Task: estimate the r²SCAN+rVV10 result for Rb2HfTe3 in #14 (temperature: 300).
Answer: κ_L along the highest-κ direction at 300 K (r2SCAN, BTE) 0.58 W/m·K, mean κ_lat at 300 K with no phonon–isotope scattering (r2SCAN phonon BTE) 0.38 W/m·K, proportion of heat-carrying phonon scattering due to four-phonon interactions in an r2SCAN BTE calculation at 300 K 14.1 %, r2SCAN BTE mean free path Λ_50 at 50% thermal conductivity accumulation at 300 K 4.7 nm, BTE-calculated LTC along the a axis at 300 K using r2SCAN 0.36 W/m·K and lattice thermal conductivity along the b axis at 300 K (BTE, r2SCAN) 0.30 W/m·K